DFT results

MgF2(100) (P42/mnm)/CdO(100) (Fm-3m) heterojunction
functional: r2SCAN+rVV10 with HSE06 band edges
valence band offset (film relative to the substrate): -4.38 eV
conduction band offset (film relative to the substrate): 4.37 eV

PaAs2(001) (P4/nmm) contact on ScF3(110) (Pm-3m), coincidence cell 2
functional: r2SCAN+rVV10 with HSE06 band edges
remark: this method failed a lab check: a barrier's change between two metals on one substrate
n-SBH: 2.00 eV
p-SBH: 6.79 eV

Y2O3(110) (Ia-3) covered by AlP(110) (F-43m)
functional: r2SCAN+rVV10
W_sep: 2.09 J/m²
closest atomic contact across the interface: 1.79 Å
interface dipole barrier: 3.26 eV

C2/c Bi2Se3O10(110) on P63/mmc MoS2(0001)
functional: r2SCAN+rVV10 with HSE06 band edges
valence band offset (film relative to the substrate): -2.25 eV
conduction band offset (film relative to the substrate): 0.991 eV

Mo(110) on SiO2(100) (rutile structure)
functional: r2SCAN+rVV10
remark: this method failed a lab check: a work of adhesion's change between two substrates
W_sep: 0.940 J/m²
adhesion energy Wad (capped at twice the metal's surface energy): 0.938 J/m²
Young contact angle θY: 136 deg

calcite-type GaBO3 in R-3c
functional: DFT-HSE06
calculated direct gap Eg^dir: 6.26 eV
calculated Eg^SOC: 6.25 eV

Mo(110)/InTaO4(−111)
functional: r2SCAN+rVV10 with HSE06 band edges
n-SBH: 1.82 eV

1L WS2 supported on Mg(10-10)
functional: r2SCAN+rVV10 with HSE06 band edges
remark: this method failed a lab check: a barrier's change between two contacts, against spectra
n-SBH: 0.394 eV
p-SBH: 1.67 eV

InAs(110) (F-43m) covered by CuInTe2(110) (I-42d)
functional: r2SCAN+rVV10
W_sep: 1.14 J/m²
closest atomic contact across the interface: 2.34 Å
interface dipole barrier: 0.0363 eV

Al0.625Ga0.375N–Al0.5Ga0.5N heterointerface, pseudomorphic on AlN(0001)
functional: HSE06+SOC
conduction band offset (second layer relative to the first layer): -0.203 eV
calculated band gap of the first layer: 4.69 eV
calculated band gap of the second layer: 4.37 eV

Pt contact on BAs(110)
functional: r2SCAN with HSE06 band edges
remark: this method failed a lab check: a barrier's change between two contacts on one III–V crystal; this method failed a lab check: a barrier's change between two nitrides or other such compounds on Si or Ge
n-SBH: 1.37 eV
p-SBH: 0.390 eV

a-Al2O3/Ru3Ir interface
functional: r2SCAN with HSE06 band edges
remark: a learned potential made the glass; doubtful
p-SBH: 3.84 eV

LaMg3(110) (Fm-3m) contact on BeSe(110) (F-43m)
functional: r2SCAN+rVV10 with HSE06 band edges
remark: this method failed a lab check: a barrier's change between two metals on one substrate
n-SBH: 0.998 eV
p-SBH: 2.34 eV

SnO/GaSe van der Waals heterostructure
functional: r2SCAN+rVV10
interfacial binding energy (Eb): 10.5 meV Å⁻²
interface spacing: 3.88 Å
interfacial dipole step ΔV: 0.0147 eV

ScB12(100) (Fm-3m) covered by Hf3Ge2(100) (P4/mbm)
functional: r2SCAN+rVV10
W_sep: 4.37 J/m²
closest atomic contact across the interface: 2.12 Å
ΔΦ (film relative to the substrate): -1.62 eV

Ho contact on GaSb(001)
functional: DFT-r2SCAN
γ_int: -2.39 J/m²

P-3m1 Ag2BaS2(0001) on P-3m1 La2O3(0001)
functional: r2SCAN+rVV10
W_sep: 0.665 J/m²
closest atomic contact across the interface: 2.40 Å
interface dipole barrier: 0.416 eV

InP(111)A (F-43m)/GaAs(111)B (F-43m) heterojunction, coincidence cell 3
functional: r2SCAN+rVV10 with HSE06 band edges
valence band offset (film relative to the substrate): -0.313 eV
conduction band offset (film relative to the substrate): -0.237 eV
experimental value: the interface of InP with GaAs: conduction band offset 0.43 eV (in size)

MgF2(100) (P42/mnm)/HoNiSb(110) (F-43m) heterojunction
functional: r2SCAN+rVV10 with HSE06 band edges
remark: 4f levels left out
valence band offset (film relative to the substrate): -7.42 eV
conduction band offset (film relative to the substrate): 1.80 eV

La2Hf2O7(110) (Fd-3m) covered by Ag(111) (Fm-3m)
functional: r2SCAN+rVV10
closest atomic contact across the interface: 2.28 Å
interface dipole barrier: 1.13 eV

P-1 HfZrO4(001) [baddeleyite (001)] on I-42d CuBS2(101)
functional: r2SCAN+rVV10
W_sep: 1.19 J/m²
closest atomic contact across the interface: 1.31 Å
interface dipole barrier: -0.462 eV

I4/mcm W2B(211) on P-4m2 InGaAs2(100) [zincblende (110)]
functional: r2SCAN+rVV10
closest atomic contact across the interface: 2.08 Å
interface dipole barrier: 0.553 eV

hexagonal La3MgBi5 in P63/mcm, hexagonal
functional: r2SCAN+rVV10
volume: 30 Å³ per atom

SnO2(100) (P42/mnm) covered by BeO(11-20) (P63mc), coincidence cell 2
functional: r2SCAN+rVV10
W_sep: 1.56 J/m²
closest atomic contact across the interface: 1.55 Å
interface dipole barrier: -0.892 eV

SiB3(100) (Imma) covered by Xe(100) (Fm-3m), coincidence cell 2
functional: r2SCAN+rVV10
closest atomic contact across the interface: 3.05 Å

Hf(0001) (P63/mmc) covered by HfRu(110) (Pm-3m)
functional: r2SCAN+rVV10
W_sep: 4.19 J/m²
closest atomic contact across the interface: 2.63 Å
ΔΦ (film relative to the substrate): -0.133 eV

AlGa3N4(010) (Cm) [wurtzite (11-20)] covered by Mg2NF(101) (I41/amd)
functional: r2SCAN+rVV10
W_sep: 1.55 J/m²
closest atomic contact across the interface: 1.73 Å
interface dipole barrier: -1.73 eV

Si3N4(10-10) (P31c) covered by FeCo(110) (Pm-3m)
functional: r2SCAN+rVV10
remark: this method failed a lab check: work of separation
W_sep: 2.37 J/m²

hexagonal Mn6GeSi(30-31) surface in P-6m2, hexagonal
functional: DFT-r2SCAN
E_surf: 1.6 J/m²

MoSe2(0001) (P63/mmc) covered by Ag2SO4(001) (Fddd)
functional: r2SCAN+rVV10
W_sep: 0.444 J/m²
closest atomic contact across the interface: 3.06 Å
interface dipole barrier: 0.619 eV

PbTiO3(110) (Pm-3m) covered by PdGa(110) (P213)
functional: r2SCAN+rVV10
closest atomic contact across the interface: 1.89 Å
interface dipole barrier: 1.10 eV

BaSi2O5(100) (Pnma) covered by W2C(010) (Pbcn)
functional: r2SCAN+rVV10
closest atomic contact across the interface: 2.10 Å